Simulation summary

Cl3PSc2 (space group P4/mmm), +1.5% uniaxial strain along [110] by PW91 → electronic density of states near the Fermi level (within about 0.2 eV) 0.365 states/eV per atom, strain energy 1.612 meV atom⁻¹, uniaxial normal stress (compression negative) 1.434 GPa
Ni4GeSi3 (space group Pm), on the lattice of Pt4GeSi3 by r2SCAN → electronic density of states near the Fermi level (within about 0.2 eV) 0.336 states/eV per atom